Calculated properties

| Compound | Space group | Case | Theory | on-site force constant of As along the softest direction [eV/Å²] | Middle eigenvalue of the on-site force-constant matrix of As [eV/Å²] | As self-force constant along the stiffest principal axis [eV/Å²] |
|---|---|---|---|---|---|---|
| wurtzite BeO | P63mc | interstitial As, charge +3 | DFT-HSE06 | 29.4 | 30.3 | 39.9 |